Calculated properties

compound & space group & method & result \\
\hline
Fe2RbCsCl8 & C2/m, monoclinic & HSE06 hybrid DFT & computed least direct gap 3.71 eV \\
CuIr4Y2Si3 & P-4m2, tetragonal & r2SCAN meta-GGA & shear modulus 54.1 GPa; Young's modulus 148 GPa; Poisson ratio 0.37; density 11 g/cm³; hydrostatic bulk modulus 189 GPa; universal anisotropy index 0.27 \\
Pd2CrO6 & P-1 & r²SCAN+rVV10 shifted to the HSE06 gap & refractive index at long wavelengths 2.89; electronic permittivity 8.38; refractive index at 589 nm 3.83; birefringence at long wavelengths 1.068; birefringence at 589 nm 2.746; onset of direct absorption at 1 per μm 2.19 eV \\
Ga2In3Sr & Immm, orthorhombic & r2SCAN meta-GGA & plasma frequency 4.68 eV; rms Fermi velocity 7.54 ×10⁵ m/s; resistivity times mean free path 18.5 ×10⁻¹⁶ Ω m²; lowest plasma frequency 4.21 eV; highest plasma frequency 5.02 eV; resistivity times mean free path along best axis 16.6 ×10⁻¹⁶ Ω m² \\
C15H8Cl4N2O & P-1, triclinic & r²SCAN+rVV10 & computed band gap 2.6 eV \\
C4H12N2O6V2 & P21/c, monoclinic & r²SCAN+U+rVV10 & mean Bader charge (N) -1.13 e; mean Bader charge (H) 0.24 e; mean Bader charge (V) 2.24 e; mean Bader charge (C) 0.26 e; mean Bader charge (O) -1.03 e \\
V3Ti3Ge5 & C2/m, monoclinic & r2SCAN meta-GGA & volume 15 Å³/atom \\
AuAgPtBa6 & P-31c, trigonal & r2SCAN meta-GGA & electrons per atom (filled shells, Ba 5p) 6.0; band centre from the Fermi level (filled shells, Ba 5p) -14.53 eV; electrons per atom (filled shells, Pt 5d) 9.5; band centre from the Fermi level (filled shells, Pt 5d) -3.12 eV; electrons per atom (filled shells, Ag 4d) 9.9; band centre from the Fermi level (filled shells, Ag 4d) -5.01 eV \\